1. FeOs2RuAl8 (space group Pm, #6): rMGGAC density of states within about 0.4 eV of the Fermi level 0.281 states/eV per atom, spin polarisation near the Fermi level 9.11 %, largest spin moment on one atom 1.922 μB
2. SnGe3SeTe3 (space group Cm), neutral Te-on-Se antisite, 48-atom cell, from the pure elements: PET-MAD-S 1.6 (machine-learned potential) formation energy 0.19 eV
3. TeAsI (space group P21/m), sheet, 4 layers: HISS+SOC ionization potential 5.85 eV
4. Th2NBiO (space group I-4m2, #119), P_{N}, substitution level 1/5: r²SCAN lattice constant a 4.144 Å, lattice constant c 13.15 Å, mean distance from the doped site to its 4 nearest neighbours 2.659 Å, change in volume per atom 3.841 %
5. CaSn2Te3 (space group P-3m1, #164), (11-20) surface, thickness t = 6.7 Å: HSE surface energy 0.48 J/m2
6. TaO2 (space group P21/c), (010) surface, 4.8 Å film: MACE-MPA-0 (machine-learned potential) surface energy 1.18 J/m2
7. BaIrGeO6 (space group P312, #149), (11-20) surface, thickness t = 7.7 Å: r²SCAN (remark: not the ground state; doubtful: differences from other cells or methods may come from unequal k-meshes, smearings or other settings) largest spin moment on one atom 1.214 μB
8. Ga8PAs4Sb3 (space group R3m), neutral Ga vacancy (site 7 of 8), 48-atom cell: r²SCAN largest spin moment on one atom 0.323 μB